Simulation summary

When Sn₃Ag₃Ge₂Sb₆ (space group I-43m) is calculated with HSEsol, the net magnetic moment is 0.00 μB per atom.
We ran r2SCAN on NiNa₂F₄ (space group Pbam) (remark: the magnetic order is undecided) and found that its net magnetic moment is 0.00 μB per atom.
We ran HSE06+D3 on GaS (space group R3m) and found that its net magnetic moment is 0.00 μB per atom.
We ran r²SCAN+rVV10 on OsAlP (space group Aea2) and found that its net magnetic moment is 0.00 μB per atom.
We ran r2SCAN on Zr2V3Al (space group P63/mmc) and found that its net magnetic moment is 0.15 μB per atom.
We ran HSE06 on h-MgO (space group P63/mmc) and found that its net magnetic moment is 0.00 μB per atom.
We ran r2SCAN on hollandite V₄KO₈ and found that its net magnetic moment is 0.38 μB per atom.
We ran r²SCAN+rVV10 on TlHoS2 (space group R-3m) (remark: 4f moments left out) and found that its net magnetic moment is 0.00 μB per atom.